Computed values

Within transition-state theory on r2SCAN+rVV10, bis(ethylcyclopentadienyl)ruthenium adsorbed on a full inhibitor layer of 1-octanethiol (bound by OctSH → C8H17S* + ½ H2; 5.7 per nm²), less one molecule per cell, on bare Ru(0001) surface (lateral cell area 1.57 nm², under 10 Pa of gas) (remark: not checked against measurements; the reference layer relaxed to a lower form; with estimated vibrations) is found to have a lg θ<sub>eq</sub> for molecular adsorption at 250 °C, with no reactions considered of -10.0. Within transition-state theory on rev-vdW-DF2//r2SCAN+rVV10, the reaction Hf(NMe2)4 → C8H23HfN4* + H* (by C-H scission; Hf(NMe2)4 = tetrakis(dimethylamido)hafnium) at a full inhibitor layer of aniline (bound by aniline → C6H6N* + ½ H2; 3.9 per nm²), less one molecule per cell, on bare Cu(100) surface (lateral cell area 1.01 nm², under 10 Pa of gas) (remark: not checked against measurements; a product has no bond to the surface, and might desorb; assumes that the H is carried off; from a constrained structure, not a true saddle; the inhibitors move aside, over an unknown barrier; with estimated vibrations) is found to have a log10 of the site-normalised net rate (s⁻¹) at 150 °C, parallel reactions not considered of -10.8, a log10 of the site-normalised net rate (s⁻¹) at 250 °C, parallel reactions not considered of -9.8 and a log10 of the site-normalised net rate (s⁻¹) at 350 °C, parallel reactions not considered of -9.0. Within transition-state theory on ωB97M-V//r2SCAN+rVV10, the reaction O-H* + LaCp3 → O-La(C5H5)2* + CpH (LaCp3 = tris(cyclopentadienyl)lanthanum) at a full inhibitor layer of aniline (bound by aniline + OH* → C6H6N* + H2O; 4.2 per nm²), less one molecule per cell, on amorphous HfO2 with 6.7 OH per nm² (1.19 nm² cell, gas at 10 Pa) (remark: not checked against measurements; a surface atom is drawn up, over an unknown barrier; an unconfirmed saddle; one patch of a glass that a learned potential made; with estimated vibrations) is found to have a log10 of the rate constant from the adsorbed state in s⁻¹ at 250 °C of -9.4. H2 adsorbed on Cu2O(100) with 5.6 bridging OH per nm² (a model of copper's native oxide), carrying the product of O-H* + MoO2(acac)2 → O-MoO2(acac)* + Hacac (in-plane cell area 1.43 nm²) was studied in transition-state theory on HSE06-D3(BJ)//r2SCAN+rVV10 (remark: not checked against measurements; the precursor's own reaction is doubtful), where its k<sub>B</sub> T² d ln k<sub>des</sub>/dT for molecular desorption at 250 °C equals 0.04 eV, its log10 k<sub>des</sub> (k<sub>des</sub> in s⁻¹) for desorption of the intact molecule at 150 °C equals 12.7, its log10 k<sub>des</sub> (k<sub>des</sub> in s⁻¹) for desorption of the intact molecule at 250 °C equals 12.8, its log10 k<sub>des</sub> (k<sub>des</sub> in s⁻¹) for desorption of the intact molecule at 350 °C equals 12.9 and its log10 k<sub>des</sub> (k<sub>des</sub> in s⁻¹) for desorption of the intact molecule at 450 °C equals 12.9. The reaction Mo(MeCp)(CO)2(NO) → O* + C8H7MoNO2* (Mo(MeCp)(CO)2(NO) = dicarbonyl(methylcyclopentadienyl)(nitrosyl)molybdenum) at a full inhibitor layer of aniline (bound by aniline → C6H6N* + ½ H2; 4.5 per nm²) on bare TiN(100) (1.78 nm² cell, gas at 10 Pa) was studied in transition-state theory on rev-vdW-DF2//r2SCAN+rVV10 (remark: not checked against measurements; from a constrained structure, not a true saddle; with estimated vibrations), where its base-10 logarithm of the reactive sticking coefficient, 250 °C equals -42.0. The reaction HfCl4 → HfCl3* + Cl* at a full inhibitor layer of 1-octanethiol (bound by OctSH → C8H17S* + ½ H2; 6.1 per nm²), less one molecule per cell, on bare W(110) surface (lateral cell area 1.48 nm², under 10 Pa of gas) was studied in transition-state theory on r2SCAN+rVV10 (remark: not checked against measurements; from a constrained structure, not a true saddle; the inhibitors move aside, over an unknown barrier; the product can fall back, so it assumes a further step that takes 1 s; the top may be a constrained point on the way into the layer; with estimated vibrations), where its log10 of the site-normalised net rate (s⁻¹) at 150 °C, parallel reactions not considered equals -11.6, its log10 of the site-normalised net rate (s⁻¹) at 250 °C, parallel reactions not considered equals -10.1 and its log10 of the site-normalised net rate (s⁻¹) at 350 °C, parallel reactions not considered equals -10.6. The reaction [C2H3O2]* + Ru(PhEt)(Et-chd) → [C2H3O2]Ru(PhEt)* + Et-chd (Ru(PhEt)(Et-chd) = (1-ethyl-1,4-cyclohexadiene)(ethylbenzene)ruthenium) at a full inhibitor layer of acetic acid (bound by AcOH + OH* → C2H3O2* + H2O; 0.7 per nm²) on SiOCH model surface of methylated a-SiO<sub>2</sub> (2.8 Si-CH<sub>3</sub>/nm², 1.4 OH/nm²) (lateral cell area 1.45 nm², under 10 Pa of gas) was studied in transition-state theory on rev-vdW-DF2//r2SCAN+rVV10 (remark: not checked against measurements; crowded by its periodic images; no saddle was found; one patch of a glass that a learned potential made; the products lie above the transition state; the slab may have a lower form; with estimated vibrations), where its log10 of the site-normalised net rate (s⁻¹) at 150 °C, parallel reactions not considered equals -30.9, its log10 of the site-normalised net rate (s⁻¹) at 250 °C, parallel reactions not considered equals -24.2 and its log10 of the site-normalised net rate (s⁻¹) at 350 °C, parallel reactions not considered equals -19.6. Within transition-state theory on rev-vdW-DF2//r2SCAN+rVV10, the reaction [C4H9O3P]H* + MoF6 → [C4H9O3P]MoF5* + HF at a full inhibitor layer of butylphosphonic acid (bound by BuPO3H2 → PC4H10O3* + ½ H2; 5.9 per nm²) on bare Mo(110) surface (lateral cell area 1.54 nm², under 10 Pa of gas) (remark: not checked against measurements; each molecule is taken to wait as the bound ion; from a constrained structure, not a true saddle; its electronic state is in doubt; the adsorbed precursor is ionized, so this holds only at about one per cell; the final products' energy is unknown; with estimated vibrations) is found to have a log10 of the site-normalised net rate (s⁻¹) at 250 °C, parallel reactions not considered of -34.4, a log10 of the site-normalised net rate (s⁻¹) at 400 °C, parallel reactions not considered of -26.3 and a log10 of the site-normalised net rate (s⁻¹) at 550 °C, parallel reactions not considered of -21.3.